Calculations on LaRhAsO [P4/nmm, No. 129] with r2SCAN meta-GGA yield an imaginary dielectric function ε_2 (interband only) at 3 eV of 11 and an imaginary dielectric function ε_2 (interband only) at 5 eV of 6.5.